Simulation summary

HSE06 on r²SCAN geometries run on low-density a-InGaZnO4 model with ρ = 5.53 g·cm⁻³, O atom (bonded to 2 In and 1 Ga at 1.82 to 2.18 Å), sample 4, generated by quenching, no defect introduced (remark: such values missed their lab check; a learned potential made the glass) finished: quadrupole coupling C_Q of ¹⁷O = 4.18 MHz
LAK on r²SCAN geometries run on amorphous multicomponent oxide with In, Ga and Zn cations in a mole ratio of 2:1:2, O atom (bonded to 2 In and 2 Ga; 2.99 Å from the defect) at an O vacancy (charge 0; the missing O was bonded to 1 In, 1 Ga and 2 Zn; nearest metals Zn at 1.6 Å, Ga at 1.8 Å, Zn at 1.8 Å, In at 2.9 Å and Zn at 3.4 Å) (remark: such values missed their lab check; a learned potential made the glass) finished: quadrupole coupling C_Q of ¹⁷O = -1.14 MHz
LAK on r²SCAN geometries run on amorphous In-Ga-Zn oxide (In:Ga:Zn = 2:1:1), O atom (bonded to 1 In, 1 Ga and 2 Zn; 2.91 Å from the defect) at an O vacancy (charge 0; the missing O was bonded to 1 Ga and 2 Zn; nearest metals Ga at 1.6 Å, Zn at 1.6 Å, Zn at 2.8 Å, Zn at 3.0 Å and Zn at 3.3 Å) (remark: such values missed their lab check; a learned potential made the glass) finished: quadrupole coupling C_Q of ¹⁷O = 1.81 MHz
LAK on r²SCAN geometries run on amorphous In-Ga-Zn oxide (In:Ga:Zn = 1:3:6), O atom (bonded to 1 In and 3 Zn; to 3 Zn without the defect; 3.48 Å from the defect) at interstitial H (charge -1; as a hydroxyl; nearest metals Zn at 2.5 Å, Zn at 2.6 Å, Zn at 2.7 Å, Ga at 2.8 Å and Ga at 2.8 Å) (remark: such values missed their lab check; a learned potential made the glass; metals trap two of the electrons, and in HSE06 such forms are almost never as stable as charge +1) finished: quadrupole coupling C_Q of ¹⁷O = 3.14 MHz
LAK on r²SCAN geometries run on amorphous multicomponent oxide with In, Ga and Zn cations in a mole ratio of 3:1:1, O atom (bonded to 2 In and 1 Ga; 2.81 Å from the defect) at an O vacancy (charge 0; the missing O was bonded to 3 In and 1 Ga; nearest metals In at 1.7 Å, Ga at 1.7 Å, In at 2.6 Å, In at 2.8 Å and In at 3.5 Å) (remark: such values missed their lab check; a learned potential made the glass; the sign means little, as η is near 1) finished: quadrupole coupling C_Q of ¹⁷O = 4.24 MHz
HSE06 on r²SCAN geometries run on amorphous multicomponent oxide with In, Ga and Zn cations in a mole ratio of 3:1:2, O atom (bonded to 1 In and 3 Zn; 3.34 Å from the defect) at interstitial H (charge +1; as a hydroxyl; nearest metals In at 2.6 Å, In at 2.7 Å, In at 2.8 Å, Ga at 2.8 Å and In at 2.9 Å) (remark: such values missed their lab check; a learned potential made the glass; the sign means little, as η is near 1) finished: quadrupole coupling C_Q of ¹⁷O = 2.07 MHz
HSE06 on r²SCAN geometries run on amorphous multicomponent oxide with In, Ga and Zn cations in a mole ratio of 5:1:3, O atom (bonded to 2 In and 2 Zn; 3.16 Å from the defect) at interstitial H (charge +1; as a hydroxyl; nearest metals Zn at 2.4 Å, In at 2.7 Å, In at 2.9 Å, In at 2.9 Å and In at 2.9 Å) (remark: such values missed their lab check; a learned potential made the glass; includes a lasting rearrangement of the glass) finished: quadrupole coupling C_Q of ¹⁷O = 2.18 MHz
HSE06 on r²SCAN geometries run on amorphous Ga-Zn-O with Ga:Zn = 1:1, O atom (bonded to 1 Ga and 3 Zn at 1.87 to 2.09 Å), sample 1, generated by quenching, no defect introduced (remark: such values missed their lab check; a learned potential made the glass) finished: quadrupole coupling C_Q of ¹⁷O = -3.74 MHz
HSE06 on r²SCAN geometries run on amorphous multicomponent oxide with In, Ga and Zn cations in a mole ratio of 2:2:1, O atom (bonded to 3 Ga and 1 Zn; 3.76 Å from the defect) at interstitial H (charge -1; as H on metal; nearest metals In at 1.9 Å, In at 2.0 Å, Ga at 2.8 Å, Ga at 3.0 Å and In at 3.3 Å) (remark: such values missed their lab check; a learned potential made the glass; usually not the lowest form at this charge; the sign means little, as η is near 1) finished: quadrupole coupling C_Q of ¹⁷O = 1.91 MHz
DFT-r2SCAN run on amorphous In-Ga-O with In:Ga = 3:1, O atom (bonded to 4 In at 2.11 to 2.26 Å), sample 1, generated by quenching, no defect introduced (remark: such values missed their lab check; a learned potential made the glass) finished: quadrupole coupling C_Q of ¹⁷O = -2.80 MHz, field-gradient asymmetry η = 0.84
LAK on r²SCAN geometries run on amorphous multicomponent oxide with In, Ga and Zn cations in a mole ratio of 1:3:2, O atom (bonded to 2 Ga and 1 Zn at 1.83 to 2.00 Å), sample 1, generated by quenching, no defect introduced (remark: such values missed their lab check; a learned potential made the glass) finished: quadrupole coupling C_Q of ¹⁷O = -6.07 MHz
HSE06 on r²SCAN geometries run on amorphous multicomponent oxide with In, Ga and Zn cations in a mole ratio of 10:1:1, O atom (bonded to 4 In at 2.14 to 2.22 Å), sample 3, generated by quenching, no defect introduced (remark: such values missed their lab check; a learned potential made the glass; the sign means little, as η is near 1) finished: quadrupole coupling C_Q of ¹⁷O = -1.74 MHz
LAK on r²SCAN geometries run on amorphous Ga-Zn-O with Ga:Zn = 2:1, O atom (neighbours Ga at 1.85 Å (which has 4 O), Ga at 1.86 Å (4 O), Ga at 1.93 Å (3 O); 3.13 Å from the defect) at an O vacancy (charge 0; the missing O was bonded to 3 Ga; nearest metals Ga at 1.4 Å, Ga at 1.6 Å, Ga at 2.3 Å, Ga at 3.4 Å and Zn at 3.4 Å) (remark: such values missed their lab check; a learned potential made the glass) finished: quadrupole coupling C_Q of ¹⁷O = 5.65 MHz, field-gradient asymmetry η = 0.19
DFT-r2SCAN run on amorphous multicomponent oxide with In, Ga and Zn cations in a mole ratio of 5:1:6, O atom (bonded to 2 In and 1 Zn; 2.67 Å from the defect) at an O vacancy holding one H (charge +1; as H on metal; the missing O was bonded to 2 In and 2 Zn; nearest metals Zn at 2.0 Å, In at 2.2 Å, Zn at 2.2 Å, In at 2.3 Å and Ga at 3.7 Å) (remark: such values missed their lab check; a learned potential made the glass) finished: quadrupole coupling C_Q of ¹⁷O = 5.31 MHz, field-gradient asymmetry η = 0.53
HSE06 on r²SCAN geometries run on amorphous In-Ga oxide (In:Ga = 1:1), O atom (bonded to 3 In and 1 Ga; 2.67 Å from the defect) at an O vacancy holding one H (charge +1; as H on metal; the missing O was bonded to 3 In and 1 Ga; nearest metals Ga at 1.9 Å, In at 2.2 Å, In at 2.5 Å, In at 2.8 Å and In at 3.2 Å) (remark: such values missed their lab check; a learned potential made the glass) finished: quadrupole coupling C_Q of ¹⁷O = -1.45 MHz
DFT-r2SCAN run on amorphous multicomponent oxide with In, Ga and Zn cations in a mole ratio of 4:1:1, O atom (bonded to 1 In and 3 Zn; 2.80 Å from the defect) at interstitial H (charge -1; as H on metal; nearest metals Zn at 1.7 Å, In at 2.3 Å, In at 2.4 Å, In at 2.5 Å and In at 3.0 Å) (remark: such values missed their lab check; a learned potential made the glass; usually not the lowest form at this charge; includes a lasting rearrangement of the glass; the sign means little, as η is near 1) finished: quadrupole coupling C_Q of ¹⁷O = 0.88 MHz, field-gradient asymmetry η = 0.97
DFT-r2SCAN run on amorphous multicomponent oxide with In, Ga and Zn cations in a mole ratio of 1:1:2, O atom (bonded to 1 In and 2 Ga; 3.03 Å from the defect) at an O vacancy holding one H (charge -1; as H on metal; the missing O was bonded to 2 Ga and 1 Zn; nearest metals Ga at 1.6 Å, Zn at 2.0 Å, In at 3.0 Å, Zn at 3.2 Å and Zn at 3.4 Å) (remark: such values missed their lab check; a learned potential made the glass; it may ionize in a larger cell; metals trap two of the electrons, and in HSE06 such forms are almost never as stable as charge +1; includes a lasting rearrangement of the glass) finished: quadrupole coupling C_Q of ¹⁷O = 5.82 MHz, field-gradient asymmetry η = 0.46
r²SCAN with semicore states run on amorphous In-Zn-O with In:Zn = 1:5, O atom (bonded to 4 Zn at 1.92 to 2.02 Å) (the lower in coupling of 2 such), sample 2, generated by quenching, no defect introduced (remark: such values missed their lab check; a learned potential made the glass) finished: quadrupole coupling C_Q of ¹⁷O = -2.59 MHz
LAK on r²SCAN geometries run on amorphous In-Zn-O with In:Zn = 5:1, O atom (bonded to 4 In; 3.26 Å from the defect) at interstitial H (charge -1; as a hydroxyl; nearest metals Zn at 2.4 Å, Zn at 2.5 Å, In at 2.7 Å, In at 2.7 Å and In at 3.5 Å) (remark: such values missed their lab check; a learned potential made the glass; it may ionize in a larger cell; metals trap two of the electrons, and in HSE06 such forms are almost never as stable as charge +1; includes a lasting rearrangement of the glass) finished: quadrupole coupling C_Q of ¹⁷O = -2.71 MHz
LAK on r²SCAN geometries run on amorphous multicomponent oxide with In, Ga and Zn cations in a mole ratio of 1:4:1, O atom (bonded to 1 In and 2 Ga; 2.42 Å from the defect) at interstitial H (charge +1; as a hydroxyl; nearest metals In at 2.5 Å, In at 2.7 Å, Ga at 3.0 Å, In at 3.2 Å and In at 3.3 Å) (remark: such values missed their lab check; a learned potential made the glass) finished: quadrupole coupling C_Q of ¹⁷O = 3.99 MHz
HSE06 on r²SCAN geometries run on amorphous Ga-Zn-O with Ga:Zn = 1:2, O atom (bonded to 4 Zn; 3.37 Å from the defect) at an O vacancy holding one H (charge -1; as H on metal; the missing O was bonded to 4 Zn; nearest metals Zn at 1.6 Å, Zn at 1.8 Å, Zn at 1.9 Å, Zn at 2.1 Å and Zn at 2.9 Å) (remark: such values missed their lab check; a learned potential made the glass; it may ionize in a larger cell; metals trap two of the electrons, and in HSE06 such forms are almost never as stable as charge +1) finished: quadrupole coupling C_Q of ¹⁷O = -2.64 MHz
LAK on r²SCAN geometries run on amorphous-phase In2O3, O atom (bonded to 4 In; 3.18 Å from the defect) at interstitial H (charge -1; as H on metal; nearest metals In at 1.8 Å, In at 2.0 Å, In at 3.1 Å, In at 3.4 Å and In at 3.4 Å) (remark: such values missed their lab check; a learned potential made the glass; usually not the lowest form at this charge; includes a lasting rearrangement of the glass) finished: quadrupole coupling C_Q of ¹⁷O = 2.01 MHz
HSE06 on r²SCAN geometries run on amorphous In-Ga-Zn oxide (In:Ga:Zn = 2:3:1), O atom (bonded to 3 In and 1 Ga; to 4 In without the defect; 2.84 Å from the defect) at interstitial H (charge -1; as H on metal; nearest metals Zn at 1.6 Å, Ga at 1.9 Å, Zn at 2.3 Å, Ga at 2.8 Å and Ga at 3.0 Å) (remark: such values missed their lab check; a learned potential made the glass; usually not the lowest form at this charge) finished: quadrupole coupling C_Q of ¹⁷O = 1.70 MHz
LAK on r²SCAN geometries run on amorphous In-Ga-Zn oxide (In:Ga:Zn = 4:2:3), O atom (neighbours Zn at 2.09 Å (which has 3 O), In at 2.12 Å (5 O), In at 2.15 Å (6 O), In at 2.20 Å (6 O); 2.58 Å from the defect) at an O vacancy holding one H (charge +1; as H on metal; the missing O was bonded to 1 In, 1 Ga and 2 Zn; nearest metals Zn at 1.8 Å, Zn at 2.1 Å, In at 2.5 Å, Ga at 2.9 Å and Zn at 3.4 Å) (remark: such values missed their lab check; a learned potential made the glass) finished: quadrupole coupling C_Q of ¹⁷O = 1.94 MHz, field-gradient asymmetry η = 0.73